According to r2SCAN shifted to the HSE06 gap + spin-orbit coupling, AgGaAt4 (I-4) has a refractive index at long wavelengths of 2.48, an electronic permittivity of 6.14, a refractive index at 589 nm of 2.89, a birefringence at long wavelengths of 0.018, a birefringence at 589 nm of 0.065 and an onset of direct absorption at 1 per μm of 1.51 eV. At the r²SCAN level, Y2RhGa8 (P4/mmm) shows an electrons per atom (filled shells, Y 4d) of 2.5, a band centre from the Fermi level (filled shells, Y 4d) of -2.84 eV, an electrons per atom (filled shells, Rh 4d) of 8.4, a band centre from the Fermi level (filled shells, Rh 4d) of -3.23 eV, an electrons per atom (filled shells, Ga 4s) of 1.1 and a band centre from the Fermi level (filled shells, Ga 4s) of -6.45 eV. At the r²SCAN level, ZrPtZn2 (F-43m) shows a states at the Fermi level of 0.39 per eV per atom. According to HSE06, In2Ta3Cl9 (C2/m) has a calculated least direct gap of 1.82 eV, a calculated band gap with spin-orbit coupling of 1.55 eV and a calculated least direct gap with spin-orbit coupling of 1.71 eV. At the r²SCAN level, Eu3Ni4Ga4 (I-43m) shows a formation energy of -0.50 eV/atom. According to r²SCAN, Sc2Cu3Ga4 (Cmce) has a plasma frequency of 3.80 eV, a rms Fermi velocity of 4.03 ×10⁵ m/s, a resistivity times mean free path of 15.0 ×10⁻¹⁶ Ω m², a lowest plasma frequency of 3.37 eV, a highest plasma frequency of 4.27 eV and a resistivity times mean free path along best axis of 12.2 ×10⁻¹⁶ Ω m². According to r²SCAN, CaNb2Al4 (I4/mmm) has an interband ε2 (0.5 eV) of 47, an interband ε2 (0.75 eV) of 46, an interband ε2 (1 eV) of 31, an interband ε2 (1.25 eV) of 18, an interband ε2 (1.5 eV) of 14 and an interband ε2 (2 eV) of 18. According to r2SCAN+U shifted to the HSE06 gap, KLuCoO3 (Cmcm) has a refractive index at long wavelengths of 1.83, an electronic permittivity of 3.36, a refractive index at 589 nm of 1.87, a birefringence at long wavelengths of 0.130, a birefringence at 589 nm of 0.147 and a Abbe number of 28. At the r²SCAN level, KZr2(PO4)3 (R-3c) shows an electrons per atom (filled shells, O 2p) of 5.0 and a band centre from the valence band top (filled shells, O 2p) of -2.70 eV. According to r²SCAN, Mg2Ag4Au3 (C2/m) has a nearest neighbours (Mg–Au) of 2.82 Å and a nearest neighbours (Ag–Ag) of 2.85 Å. At the r²SCAN level, Pt2SbSe3 (P-3m1) shows a states at the Fermi level per eV per atom of its element (Pt 5d) of 0.17, a states at the Fermi level per eV per atom of its element (Sb 5s) of 0.028, a states at the Fermi level per eV per atom of its element (Sb 5p) of 0.72 and a states at the Fermi level per eV per atom of its element (Se 4p) of 0.20. At the r²SCAN level, Lu3Pd2Ga9 (Immm) shows a formation energy of -0.64 eV/atom. At the r2SCAN+rVV10 level, Bi2Ge2Te5 (R3m) shows an electron density of states mass of 1.4 m_e, an effective density of conduction states at 300 K of 4.2e+19 per cm³, a distance to the next conduction band of 0.05 eV, a hole mass of 1.0 m_e, a hole density of states mass of 2.2 m_e and an effective density of valence states at 300 K of 8.3e+19 per cm³. According to r²SCAN, La3HfP4 (Cmmm) has a mean interband ε2 from 800 to 2500 nm of 2.1. At the r²SCAN level, Ir2Cd3H12 (P1) shows an electron density of states mass of 1.5 m_e, an effective density of conduction states at 300 K of 4.5e+19 per cm³, a distance to the next conduction band of 0.63 eV, a hole mass of 0.71 m_e, a hole density of states mass of 1.1 m_e and an effective density of valence states at 300 K of 2.7e+19 per cm³. At the r²SCAN level, RhPt3B (Immm) shows a mean Bader basin volume (Rh) of 14.2 Å³, a mean Bader basin volume (Pt) of 16.4 Å³ and a mean Bader basin volume (B) of 5.2 Å³.